- V3CAs (Cmcm): r²SCAN mean Bader charge (V) 1.09 e, mean Bader charge (C) -1.86 e, mean Bader charge (As) -1.42 e